DFT results

the reaction HCOOH* → CHOH* + O* on Ir(111) precovered with 1.9 (MeCp) per nm², 1.61 nm² cell by harmonic transition-state theory on RPBE//rev-vdW-DF2 (remark: any barrier to entering the layer is left out) => common logarithm of the reaction probability per surface collision from the gas phase at 300 °C, layer blocking not included -15.5
reaction Rh(acac)(cod)* → Rh(acac)* + cod* on Rh(111) precovered with 7.6 O per nm², 1.57 nm² cell, acac: acetylacetonate, cod: 1,5-cyclooctadiene by harmonic transition-state theory on optB88-vdW//rev-vdW-DF2 (remark: the same calculation in rev-vdW-DF2 missed its lab check on clean surfaces' barriers; the layer has a lower arrangement that the search missed; the layer rearranges into a higher form than its reference, and a lower one may exist; the search may have missed a lower arrangement of the layer; only an estimate, as no saddle converged; may be too fast, as any rise to the separated fragments isn't counted) => common logarithm of the reaction probability per surface collision from the gas phase at 300 °C, layer blocking not included -0.5
reaction CoCp2* → Co(cyclo[CCHCHCHCH])(Cp)* + H* on Co/Si-terminated CoSi(100) precovered with 6.4 Cl per nm², 1.56 nm² cell by harmonic transition-state theory on optB88-vdW//rev-vdW-DF2 (remark: the same calculation in rev-vdW-DF2 missed its lab check on clean surfaces' barriers; any barrier to entering the layer is left out; may be too fast, as any rise to the separated fragments isn't counted) => common logarithm of the reaction probability per surface collision from the gas phase at 300 °C, layer blocking not included 0.0
(CH3)3CN-elimination step of adsorbed Mo((CH3)3CN)2(N(CH3)2)2 on Mo(321) at an O areal density of 7.8 nm⁻², yielding Mo((CH3)3CN)(N(CH3)2)2* and (CH3)3CN*, 1.67 nm² cell by harmonic transition-state theory on optB88-vdW//rev-vdW-DF2 (remark: the same calculation in rev-vdW-DF2 missed its lab check on clean surfaces' barriers; may be too fast, as any rise to the separated fragments isn't counted) => common logarithm of the reaction probability per surface collision from the gas phase at 300 °C, layer blocking not included 0.0
HCOOH* → CHOH* + O* on Ru(0001) at a MeCp precoverage of 1.9 nm⁻², 1.59 nm² cell by harmonic transition-state theory on r²SCAN+rVV10//rev-vdW-DF2 (remark: the same calculation in rev-vdW-DF2 missed its lab check on clean surfaces' barriers; any barrier to entering the layer is left out) => common logarithm of the reaction probability per surface collision from the gas phase at 300 °C, layer blocking not included -2.2
the reaction Ni(dmap)2* → Ni(CH3N(CH3)CH2C(CH3)O)(dmap)* + H* on Al/Ni-terminated NiAl(110) precovered with 4.9 Al(CH3) per nm², 1.64 nm² cell, dmap: 1-dimethylamino-2-propoxide by harmonic transition-state theory on RPBE//rev-vdW-DF2 (remark: the barrier may be too high, as the path starts above the reactants' lowest state; any barrier to entering the layer is left out) => common logarithm of the reaction probability per surface collision from the gas phase at 300 °C, layer blocking not included -41.3
reaction Ni(CH2CHCH2)(Cp)* → Ni(Cp)* + CH2CHCH2* on Ni-terminated δ-Ni2Si(100) (axes b < a < c) precovered with 7.6 H per nm², 1.05 nm² cell by harmonic transition-state theory on optB88-vdW//rev-vdW-DF2 (remark: the same calculation in rev-vdW-DF2 missed its lab check on clean surfaces' barriers; the layer rearranges into a higher form than its reference, and a lower one may exist; close to its periodic image, so may depend on the cell's size; a lower path may have been missed; only an estimate, as no saddle converged; may be too fast, as any rise to the separated fragments isn't counted) => common logarithm of the reaction probability per surface collision from the gas phase at 300 °C, layer blocking not included 0.0
SiH3Cl* → SiH3* + Cl* over Si-terminated NbSi2(10-12) in the presence of 3.9 N(CH3)2 per nm², 1.53 nm² cell by harmonic transition-state theory on rev-vdW-DF2 (remark: this method missed its lab check on clean surfaces' barriers; the layer rearranges into a higher form than its reference, and a lower one may exist; any barrier to entering the layer is left out; only an estimate, as no saddle converged) => common logarithm of the reaction probability per surface collision from the gas phase at 300 °C, layer blocking not included -3.0
Si3H8* → SiH3SiHSiH3* + H* on Si-terminated C54-TiSi2(111) with preadsorbed CH3 at 10.3 nm⁻², 1.36 nm² cell by harmonic transition-state theory on r²SCAN+rVV10//rev-vdW-DF2 (remark: the same calculation in rev-vdW-DF2 missed its lab check on clean surfaces' barriers; the layer has a lower arrangement that the search missed; the surface itself rearranges; the layer rearranges into a lower form than its reference; may include a further rebuilding of the surface; the barrier may be too low, as DFT didn't follow the whole path) => common logarithm of the reaction probability per surface collision from the gas phase at 300 °C, layer blocking not included -15.4
the reaction Al(CH3)2Cl* → Al(CH3)2* + Cl* on Al/Rh-terminated RhAl(110) precovered with 5.9 Cl per nm², 1.01 nm² cell by harmonic transition-state theory on rev-vdW-DF2 (remark: this method missed its lab check on clean surfaces' barriers; only an estimate, as no saddle converged; may be too fast, as any rise to the separated fragments isn't counted) => common logarithm of the reaction probability per surface collision from the gas phase at 300 °C, layer blocking not included -4.1